Calculated properties

Y2AlSi2 in Immm, no. 71, Ga substitutional on Si, 16.7% Ga substitution
functional: GGA-PBE
density of states within about 0.4 eV of the Fermi level: 0.514 states/eV per atom

TaW6Mo in P2/m
functional: DFT-LDA
density of states within about 0.4 eV of the Fermi level: 0.443 states/eV per atom

ThGeSe in I4/mmm
functional: r2SCAN+rVV10
remark: doubtful
density of states within about 0.4 eV of the Fermi level: 0.172 states/eV per atom

B19′ NiTi, neutral Ni vacancy defect, -1.5% biaxial strain in the (010) plane, 24-atom supercell
functional: GGA-PBE
density of states within about 0.4 eV of the Fermi level: 1.063 states/eV per atom

TaTi3Si4 in Pmmm, no. 47, neutral Ti vacancy defect (site 3 of 3), 32-atom supercell
functional: GGA-PBEsol
density of states within about 0.4 eV of the Fermi level: 0.603 states/eV per atom

Y2CH2 in P-3m1, no. 164, N substitutional on C, 1-in-6 replacement
functional: GGA-PBE
density of states within about 0.4 eV of the Fermi level: 0.180 states/eV per atom

TiWSi4 in F222, no. 22, Ta substitutional on Ti, 1-in-6 replacement
functional: GGA-PBE
density of states within about 0.4 eV of the Fermi level: 0.348 states/eV per atom

ZrTiSi2 in Pmn21, no. 31, Hf substitutional on Zr, 25% Hf substitution
functional: GGA-PBEsol
density of states within about 0.4 eV of the Fermi level: 0.361 states/eV per atom

NiFe in R-3m, Zn substituting for Ni, 1 in 16
functional: GGA-PBEsol
density of states within about 0.4 eV of the Fermi level: 1.072 states/eV per atom
spin polarisation near the Fermi level: -38.69 %
net spin moment of the cell: 48.83 μB
largest spin moment on one atom: 2.433 μB

Tl2SbBi in P4/mmm
functional: optB88-vdW
density of states within about 0.4 eV of the Fermi level: 0.515 states/eV per atom

Bi2TaNb3Ge4Sb2 in I4mm, no. 107
functional: GGA-PBEsol
density of states within about 0.4 eV of the Fermi level: 0.303 states/eV per atom
energy of mixing from BiNb2Ge2Sb and BiTa2Ge2Sb in the P4mm structure: -2.538 meV/atom

Si3C2Ge in Imm2, no. 44, P substitutional on C, 10% P substitution
functional: GGA-PBE
density of states within about 0.4 eV of the Fermi level: 0.148 states/eV per atom

Al3S4 in Fd-3m, no. 227, neutral Al vacancy defect (4-fold site), 56-atom supercell
functional: AM05
density of states within about 0.4 eV of the Fermi level: 0.162 states/eV per atom

1T'-MoTe2
functional: DFT-LDA
density of states within about 0.4 eV of the Fermi level: 0.378 states/eV per atom

C15 NbCo2 in Fd-3m, no. 227
functional: optB86b-vdW
density of states within about 0.4 eV of the Fermi level: 1.600 states/eV per atom
spin polarisation near the Fermi level: -0.45 %
largest spin moment on one atom: 0.021 μB

Cu3Ge in P-6m2, no. 187
functional: GGA-PBEsol
density of states within about 0.4 eV of the Fermi level: 0.336 states/eV per atom

Mo3CrN4 in P-6m2, no. 187, neutral Mo vacancy defect (site 1 of 2), 32-atom supercell
functional: GGA-PBE
density of states within about 0.4 eV of the Fermi level: 0.518 states/eV per atom

WMoSi4 in C2/m, no. 12
functional: GGA-PBEsol
density of states within about 0.4 eV of the Fermi level: 0.124 states/eV per atom

Ti2CO in R-3m, no. 166, neutral C vacancy defect, 28-atom supercell
functional: GGA-PBEsol
density of states within about 0.4 eV of the Fermi level: 0.489 states/eV per atom

NaBi in P4/mmm, Cd substituting for Bi, 1 in 16
functional: PBE+D3(BJ)
density of states within about 0.4 eV of the Fermi level: 0.379 states/eV per atom

pyrite-type RhSe2
functional: GGA-PBE
density of states within about 0.4 eV of the Fermi level: 0.673 states/eV per atom

Li2CSe3 in P63/mcm, no. 193, B substitutional on C, 25% B substitution
functional: WC
remark: doubtful
density of states within about 0.4 eV of the Fermi level: 0.234 states/eV per atom

VN in P63/mmc, no. 194, neutral vanadium vacancy defect (site 2 of 2), 32-atom supercell
functional: GGA-PBE
density of states within about 0.4 eV of the Fermi level: 0.506 states/eV per atom
spin polarisation near the Fermi level: -3.05 %

TiNbCN in P-1, no. 2, neutral N-on-C antisite defect, 32-atom supercell
functional: r²SCAN
density of states within about 0.4 eV of the Fermi level: 0.342 states/eV per atom

TaNbC in Cm, no. 8
functional: PW91
density of states within about 0.4 eV of the Fermi level: 0.437 states/eV per atom

NaAlSi in P4/nmm, no. 129, neutral Al vacancy defect, 24-atom supercell
functional: GGA-PBEsol
density of states within about 0.4 eV of the Fermi level: 0.245 states/eV per atom

TaNbW2S5O3 in Cm, no. 8
functional: GGA-PBEsol
density of states within about 0.4 eV of the Fermi level: 0.383 states/eV per atom
energy of mixing from TaNbW2O8 and TaNbW2S8 in the Cmm2 structure: 115.1 meV/atom

PtHgSn in F-43m, Ni substituting for Pt, 1 in 8
functional: GGA-PBE
density of states within about 0.4 eV of the Fermi level: 0.433 states/eV per atom

WMoAl10 in P312, no. 149, Cd substitutional on Al (site 2 of 5), 1-in-30 replacement
functional: LAK
density of states within about 0.4 eV of the Fermi level: 0.195 states/eV per atom

TaMoS3Se in P3m1, no. 156, Bi substitutional on S (site 1 of 3), 1-in-12 replacement
functional: rev-vdW-DF2
density of states within about 0.4 eV of the Fermi level: 0.301 states/eV per atom

Zr2W2C3 in R3m, Cl substituting for C (site 2 of 3), 1 in 12
functional: r2SCAN+D3(BJ)-ATM+SOC
density of states within about 0.4 eV of the Fermi level: 0.354 states/eV per atom

MoNiP in P-62m, no. 189, neutral P-on-Mo antisite defect, 27-atom supercell
functional: GGA-PBE
density of states within about 0.4 eV of the Fermi level: 0.571 states/eV per atom